| Compound | Space group | Functional | HSE06 direct–fundamental gap difference including SOC [eV] | Eg(HSE06) − Eg(HSE06+SOC) [eV] |
|---|---|---|---|---|
| NaBaSn | Imm2 | HSE06 with spin-orbit coupling | 0.20 | 0.09 |
| rhombohedral In1 Se2 Y1 | R-3m | HSE06 with spin-orbit coupling | 0.88 | 0.02 |
| monoclinic Sn2 Te5 | C2/m | HSE06 with spin-orbit coupling | 0.23 | 0.09 |
| Ag2MgGeSe4 | I-4 | HSE06 with spin-orbit coupling | 0.00 | 0.06 |
| tetragonal bismuth copper selenium oxide | P4/nmm | HSE06 with spin-orbit coupling | 0.03 | 0.42 |
| orthorhombic In2 Pb1 S4 | Pnma | HSE06 with spin-orbit coupling | 0.36 | 0.15 |
| monoclinic Cu2 S2 Si1 Te2 Zn1 | C2 | HSE06 with spin-orbit coupling | 0.01 | 0.13 |
| Ca3GeO | Pnma | HSE06 with spin-orbit coupling | 0.00 | 0.05 |
| cubic Be1 Se4 Zn3 | P-43m | HSE06 with spin-orbit coupling | 0.00 | 0.14 |
| tetragonal ordered CdTe0.5Se0.25S0.25 | I-42m | HSE06 with spin-orbit coupling | 0.00 | 0.24 |
| Bi2In3S7 | C2/m | HSE06 with spin-orbit coupling | 0.19 | 0.33 |
| Pb3CdSe4 | R-3m | HSE06 with spin-orbit coupling | 0.00 | 0.44 |